Calculated properties

At the PBEsol on r²SCAN geometries level, Sn_i in NW in Pm-3m, no. 221 (remark: not checked against measurements; it pushes an atom of W off its site) shows a Sn defect formation energy (reference: elemental bulk Sn) of 4.40 eV.
According to rev-vdW-DF2//r²SCAN+rVV10, the etch step (*O)Si(OH)3 + H2O(g) + NH3(g) → *OH + NH3(g) + Si(OH)4(g) (H2O breaking the last Si-O back bond, with NH3 as the proton's relay; once the site has reacted with 2 H2O) on amorphous SiO2 slab terminated with OH at an areal density of 4.1 nm⁻² (Si center with Si-O distances of 1.60, 1.61, 1.63 and 1.64 Å before reaction, 1.63 Å bond cleaved, 1.45 nm² simulation cell) (remark: r2SCAN+rVV10 missed its lab check on barriers; a higher saddle may lie on the way; one patch of a glass that a learned potential made; one site of one small amorphous model; the reference surface relaxed to a lower form; the surface is metastable, as it has a lower form) has an activation barrier relative to the adsorbed reactants of 1.14 eV, an energy of the transition state with respect to the infinitely separated reactants of -0.34 eV, a reverse activation energy from an intermediate of 1.01 eV and an overall reaction barrier, taken as the greatest climb from any state to a later one on the energy profile including desorption of 2.27 eV.
At the RPBE level, a near-interface Si-O bond (regular, non-defective) in the SiO2/Si0.75Ge0.25(001) stack, Si0.75Ge0.25 strained to Si (0.8 Å into the amorphous SiO2 from interface 1, total charge 0, reaction: Si-O + H2O → Si-OH + H-O) (remark: one path at one site in one model; the bonds that change differ from those named; not checked against measurements) shows an IS energy referenced to the separated reactants, neutral site and gas-phase H2O of 0.49 eV, a relative energy of the transition state (zero: separated neutral site and H2O gas molecule) of 2.45 eV and a relative energy of the final state (zero: separated neutral site and H2O gas molecule) of 1.98 eV.
According to r²SCAN + T-matrix, Mo_B in cubic AsB in F-43m, no. 216 (net charge: +1, number of unpaired electrons: 2) (remark: not checked against measurements; leaves out scattering by the defect's spin or reorientation) has a lowest frequency of resonant phonon scattering, identified from phase shifts, sharp or broad of 2.6 THz.
According to HSE, a V_O–H pair near the monoclinic HfO2(001)/amorphous SiO2 heterointerface (at a depth of 6.2 Å in amorphous SiO2 from interface 1) (remark: one site in one model; the passivant doesn't stay bonded at the defect) has a net spin moment, q = +3 of 0.00 Bohr magnetons, a shortest bond length of the H atom, to O, charge state +3 of 0.978 Å and an IAO-based partial atomic charge on H at total charge +3 of 0.45 e.
According to HSE06-D3(BJ)//r²SCAN+rVV10, the etch step (*Ge)(*GeCl)(*Si)SiCl → the surface without it + SiCl2(g) (SiCl2 leaving, with its neighbour's Cl; once the site has reacted with 1 Cl2) on Si0.5Ge0.5(100)-p(2×2) buckled-dimer surface, no adsorbates (simulation cell of 1.22 nm²) (remark: r2SCAN+rVV10 missed its lab check on barriers; for the first to leave a perfect terrace; one random arrangement of the alloy; the products lie above the transition state; the saddle covers only part of the step) has a ΔE‡ of 1.56 eV and an overall reaction barrier, taken as the greatest climb from any state to a later one on the energy profile including desorption of 4.62 eV.
At the r²SCAN+rVV10 level, the etch step (*N)3Si(OH) + H2O(g) + H2O(g) → (*N)2Si(OH)2 + *NH + H2O(g) (H2O breaking the Si-N back bond, with a second H2O as the proton's relay) on a-Si3N4 with 4.3 NH2/nm² and 4.3 NH/nm² (Si center, neighbors before reaction O (1.65 Å), N (1.74 Å), N (1.75 Å) and N (1.77 Å), scission of the 1.75 Å bond, 1.16 nm² cell) (remark: one patch of a glass that a learned potential made; one site of one small amorphous model; the surface is metastable, as it has a lower form) shows a Hirshfeld (stockholder) charge of the reacting silicon atom in the activated complex of 0.49 e.
At the r²SCAN level, Ti_Al–Si_Al in AlN (C1 geometry, q = +1) shows an average distance between the defect Si atom and 4 neighboring N atoms of 1.770 Å and a net spin magnetic moment of 1 Bohr magnetons.
According to rev-vdW-DF2, an ordered monolayer of the carboxylic acid C12H22O2 (R-COOH → RCOO* + H*, R = undec-10-enyl, H* on a surface anion) on bare anatase TiO2(101) (2.58 molecules per nm², 1 per cell) (remark: this kind of calculation missed its lab check; such changes were mostly too negative) has a work function change upon coating (vacuum level shift, no band bending) of -1.28 eV.
At the DD-r²SCAN level, F_i–Al_Ga in GaInO4Zn in P2/m, no. 10 (no cation disorder, net spin moment per supercell 1 μB in charge state 0 and 0 μB in charge state -1) (remark: such values missed their lab check) shows a lattice relaxation energy in charge state 0, starting from the relaxed structure of charge state -1 of 1.19 eV, a Huang-Rhys parameter for charge state 0, from the relaxed geometry of charge state -1 of 44, a ħΩ (charge 0, 0/-1 configuration coordinate) of 23 meV, a lattice relaxation energy in charge state -1, starting from the relaxed structure of charge state 0 of 1.52 eV, a Huang-Rhys parameter for charge state -1, from the relaxed geometry of charge state 0 of 50 and a ħΩ (charge -1, 0/-1 configuration coordinate) of 27 meV.
At the GGA-PBEsol level, AlAs in F-43m (in biaxial tension in (111), equal strains in the plane, free along its normal) shows an average biaxial true stress at 12% equibiaxial strain of 12.0 GPa, an average biaxial true stress at 14% equibiaxial strain of 12.7 GPa, an average biaxial true stress at 16% equibiaxial strain of 13.3 GPa, an average biaxial true stress at 18% equibiaxial strain of 13.6 GPa, an average biaxial true stress at 20% equibiaxial strain of 13.8 GPa and an average biaxial true stress at 22% equibiaxial strain of 13.8 GPa.
According to optB88-vdW//rev-vdW-DF2, the reaction Cu(P(CH3)3)(Cp)* → Cu(P(CH3)3)* + (Cp)* on Cu(111) (remark: the same calculation in rev-vdW-DF2 missed its lab check; no saddle, as the path falls straight to the products) has a barrier along the proposed path, relative to the adsorbed reactant of 0.09 eV and a top of the proposed energy profile, with the gas-phase reactant as the zero of energy of -1.77 eV.
According to HSE06//r²SCAN+rVV10, the reaction OH(surface) + 1/2 Cl2(g) → Cl(surface) + 1/2 O2(g) + 1/2 H2(g) on one-OH-one-H-per-dimer Ge(100)-(2×1) with all OH on the same side of the row, after 1.6 nm⁻² of the OH is displaced by Cl (surface area of 1.28 nm² per cell) (remark: r2SCAN+rVV10 missed its lab check on metals) has an average ΔE of reaction over the coverage range from zero to the present coverage of 1.02 eV.
At the optB88-vdW//rev-vdW-DF2 level, an adsorbed Cl atom on Co/Si-terminated CoSi(100) in the presence of preadsorbed Si (13.7 atoms nm⁻²) (in-plane cell area 1.17 nm²) (remark: the same calculation in rev-vdW-DF2 missed its lab check on clean surfaces) shows a surface binding energy of the adsorbate, Eb (negative if bound) of -3.73 eV and a shift in adsorption energy vs. the clean surface (positive if weaker) of -0.32 eV.
According to r²SCAN on HSE06 geometries, Os_Al in corundum (Al2O3) (charge +1, spin 1, about C1 symmetry, nucleus: Al with 6 O at 1.83 to 2.00 Å, 2.87 Å from the atom with the most spin) (remark: not fully relaxed) has a ²⁷Al CQ of -2.59 MHz and a Voronoi spin population of the atom of 0.004 electrons.
According to r²SCAN+rVV10 with HSE06 band edges, Ba_Cd in cadmoselite (CdSe) (dopant-favourable growth limit, (Δμ_Ba, Δμ_Cd) = (-3.41, 0) eV with respect to the elements) (remark: not converged with the cell's size; not checked against measurements) has an E_form at the VBM (q = 0) of 1.30 eV.
According to r²SCAN on HSE06 geometries, Ir_i in AsGa (charge +2, spin 1/2, about Cs symmetry, nucleus: Ga with 4 As at 2.46 to 2.47 Å, 4.14 Å from the atom with the most spin) has a Voronoi spin population of the atom of 0.021 electrons.
At the transition-state theory with Eckart tunneling on ωB97M-V//ωB97X-D3(BJ) level, the gas-phase reaction Ru(dmpd)2 + Si(OH)(NH2)3 → Ru(OSi(NH2)3)(dmpd) + Hdmpd (second reactant: a molecular model of a silanol on nitride; surface modeled: silicon nitride; Hdmpd: 2,4-dimethyl-1,3-pentadiene, dmpd: 2,4-dimethylpentadienyl) (remark: not checked against measurements) shows a log10 k at 100 °C (high-pressure limit, k in cm³ molecule⁻¹ s⁻¹) of -25.5, a log10 k at 200 °C (high-pressure limit, k in cm³ molecule⁻¹ s⁻¹) of -23.5, a log10 k at 300 °C (high-pressure limit, k in cm³ molecule⁻¹ s⁻¹) of -22.3 and a log10 k at 400 °C (high-pressure limit, k in cm³ molecule⁻¹ s⁻¹) of -21.3.
At the ωB97M-V/SMD//B3LYP-D4 level, TS3 for Al–N bond cleavage in AlCl2(H2O)-NHAl(OH)2(H2O) (AlN cluster model) by aqueous HF2⁻ (3 further explicit waters, etchant at 1 mol/L, a path on which the metal first binds the new group; at this point: Al-N breaks) shows a WBI(Al–N_leaving) of 0.06, an intrinsic atomic orbital (IAO) charge on the Al center of 1.25 e and an IAO charge on the leaving N of -1.09 e.
At the rev-vdW-DF2 level, CH2C* → CH2* + C* on Rh(100) (remark: this method missed its lab check; further bonds break past the saddle) shows an intrinsic activation energy of the surface step, from the adsorbed reactant of 1.11 eV.
At the PBEsol on r²SCAN+rVV10 geometries level, a short-circuited Ru(0001)/ZrO2(111)/Ru(0001) capacitor with a polar Pca2_1 film (6 cation planes thick, hcp Ru strained to fit the film, abrupt single-domain model, polarization counted from cubic fluorite, with 1/2 N added for each outermost cation at its top interface, polarized toward the top interface) (remark: not checked against measurements) shows an electric field across the film thickness (negative when opposing the polarisation) of 2.1 MV/cm.
At the r²SCAN-D4//ωB97X-D3(BJ) level, the gas-phase dissociative ionization e⁻ + MnCp(CO)2(N2) → Mn(CO)2(N2)⁺ + Cp + 2 e⁻ shows a thermochemical reaction threshold ΔE(0 K) of 11.47 eV.
According to r²SCAN with semicore states, an O atom (bonded to 3 In and 1 Zn at 2.13 to 2.27 Å) in non-crystalline In-Zn oxide of metal composition In:Zn = 5:1 (quenched sample no. 5, free of defects) (remark: such values missed their lab check; a learned potential made the glass) has a ¹⁷O C_Q of -2.81 MHz.
At the HSE level, N on Si's site next to Se on Si's site in diamond cubic Si in Fd-3m (charge 0, spin 1/2, about C3v symmetry, nucleus: Si with 1 N at 1.83 Å and 3 Si at 2.36 to 2.43 Å, 4.62 Å from the atom with the most spin, mean of 3 alike) (remark: the cell is far too small for this state; sensitive to the k-mesh; rough, as it's sensitive to the k-mesh; the isotropic part lacks core polarization) shows a ²⁹Si A-tensor principal component of least magnitude of -3.11 MHz, a ²⁹Si principal hyperfine coupling constant (intermediate in magnitude) of -3.31 MHz and a ²⁹Si principal hyperfine coupling constant of largest magnitude of -6.54 MHz.
At the HSE level, vanadium incorporated on the Zr sublattice in monoclinic O2Zr in P21/c, no. 14 (charge 0, spin 1/2, about C1 symmetry, nucleus: O with 1 V at 1.90 Å and 2 Zr at 2.09 to 2.10 Å, 1.9 Å from the atom with the most spin) shows a p-projected spin magnetization within the atom's PAW sphere of -0.007 electrons.
At the HSE06 (partly with r²SCAN force constants) + T-matrix level, interstitial F in 3C-SiC in F-43m (charge -1) (remark: not checked against measurements; the defect's scattering is probably a little low; a charged defect's resonance can depend on the cell's size) shows a lowest frequency of resonant phonon scattering, identified from phase shifts, sharp or broad of 13 THz.
According to binary-encounter-Bethe (BEB) theory on G0W0 levels//ωB97X-D3(BJ), gaseous RhOI2 (name: diiodooxorhodium) (remark: not checked against measurements) has a σ_max (total electron-impact ionization) of 17.2 Å² and an electron energy at the ionization cross section maximum of 66 eV.
At the PW6B95-D3(BJ)//ωB97X-D3(BJ) level, the homogeneous gas-phase protolytic reaction between Sn(CH3)Cl3 and HCl producing SnCl4 and CH4 (remark: the same calculation in ωB97M-V missed its lab check on activation energies) shows an activation enthalpy at 298 K relative to the separated reactants on the singlet surface of 141.4 kJ mol⁻¹.
At the DD-PBE0 on HSE06 geometries level, H_i–F_O in O4SiZr in I41/amd, no. 141 (charge -1, spin 1/2, about C1 symmetry, nucleus: Zr with 7 O at 2.19 to 2.35 Å and 1 F at 2.30 Å, with the most spin) (remark: not checked against measurements) shows a ⁹¹Zr quadrupole coupling constant CQ of -46.0 MHz.
At the ωB97X-D3(BJ) level, the homogeneous gas-phase protolytic reaction between SiH2I2 and PH3 producing PH2SiHI2 and H2 shows an interatomic distance R(Si-P) of the newly created bond in the first product of 2.22 Å, a Mayer bond index for the Si-P bond formed in the first product of 1.09, a charge on Si in the first product from Hirshfeld population analysis of 0.19 e, a second-product H–H separation for the newly formed bond of 0.76 Å and a MBO(H–H) for the new bond in product 2 of 1.00.
According to r²SCAN + harmonic transition-state theory, migration of the S interstitial in Ru in P63/mmc, no. 194 (fast-diffusion direction, parallel to the (001) plane) (remark: not checked against measurements; the small cell strains the interstitial, raising its energy; the small cell strains the saddle, raising its energy; most of the impurity would be trapped at vacancies, so a measured diffusivity would be lower) has a log10 of the diffusion coefficient in m²/s at 100 °C of -18.3, a log10 of the diffusion coefficient in m²/s at 400 °C of -12.9, a log10 of the diffusion coefficient in m²/s at 800 °C of -10.4, a diffusion activation energy Q (from the slope of the Arrhenius plot at 400 °C) of 0.90 eV and a log₁₀ of the diffusivity prefactor in m²/s at 400 °C of -6.2.
At the HSE level, N_O-H complex near the a-Al2O3/a-InGa3Zn2O8 interface (at a depth of 0.2 Å in amorphous InGa3Zn2O8 from interface 1) (remark: one site in one model; not checked against measurements) shows a binding energy with respect to atomic H (positive = exothermic binding), q = 0 → 0 of 4.56 eV and an Eb(H) at EF = EC of a-InGa3Zn2O8 (vs. free H atom, Eb > 0 means bound) of 4.14 eV.